First-principles data

- H_i defect in amorphous In-Ga-Zn oxide, cation ratio In:Ga:Zn = 1:1:2, 162-atom cell, configuration 2, Fermi energy at the conduction band edge, ½H2 reference: r2SCAN (remark: a learned potential made the glass; the activation energy is too high, to judge by measurements) ΔE_f(min) + ΔE_m(long-range) for charge state +1 0.03 eV
- bare C54-TiSi2(001), C atom (bonded to H and 2 O, and to Si of the surface) of intact adsorbed HCOOH, coverage 0.64 per nm²: PBEsol ΔSCF on r2SCAN+rVV10 geometries (remark: its lab check passed, but had no case like this; the thin slab distorts; the surface is metastable, as it has a lower form) C 1s XPS peak position on a Fermi-referenced binding-energy scale calibrated with one measured line 287.16 eV
- (CH3)3CN(ads) on Si-terminated MoSi2(112), tetragonal phase: r2SCAN+rVV10//rev-vdW-DF2 (remark: the same calculation in rev-vdW-DF2 missed its lab check) formation energy E_f with respect to gaseous CH4, NH3 and H2 2.05 eV
- amorphous Ga2O3, Ga atom (neighbours O at 1.83, 1.83, 1.87 and 1.88 Å; nearest metal Ga at 2.91 Å; 2.17 Å from the defect) at an O vacancy (charge +2; the missing O was bonded to 4 Ga; nearest metals Ga at 2.1 Å, Ga at 2.2 Å, Ga at 2.3 Å, Ga at 2.4 Å and Ga at 3.3 Å): r2SCAN (remark: not checked against measurements; a learned potential made the glass; without the cell's charged background, about 0.2 eV higher per unit of positive charge; with the core hole its sign may differ) Ga 1s BE shift (initial state only) vs. mean Ga BE of the defect-free film 0.47 eV, Ga 1s binding energy shift without final-state effects, relative to the same atom in the absence of the defect 0.44 eV
- wurtzite AlN with In on 4.17% of the cation sites, stress-free, one quasi-random Al46In2N48 cell: r2SCAN static dielectric constant perpendicular to c at fixed strain 7.93, ε_∥(0) for E ∥ c at fixed strain 9.33
- a 5-atom Ru cluster on α-cristobalite SiO2(101) with 4.9 NH2 per nm², lowest flat-lying form: r2SCAN+rVV10 (remark: may include a change of the surface itself; the surface is metastable, as it has a lower form) shortest Ru-Ru distance in the cluster 2.19 Å, shortest bond length to surface N 2.13 Å, net Bader charge of the cluster -0.18 e, sum of the Hirshfeld spin moments of the cluster atoms 5.8 μ_B, adhesion energy relative to the free cluster frozen in its supported geometry (positive = bound) 2.71 eV
- fragmentation pathway [LuOF]⁺ → LuO + [F]⁺ (gas phase): ωB97M-V//ωB97X-D3(BJ) (remark: not checked against measurements) dissociation energy at 0 K 14.83 eV
- 3R-MoS2 in R3m, nitrogen-for-sulfur substitution (NS), at the 3a Wyckoff position, CN = 3 (Mo), d_avg = 2.40 Å, Δμ_i = 0 for all exchanged species, referenced to the pure elements: rev-vdW-DF2 with HSE06 band edges (remark: not checked against measurements) defect formation energy at mid-gap 1.50 eV, defect charge state q (E_F at midgap) -1 e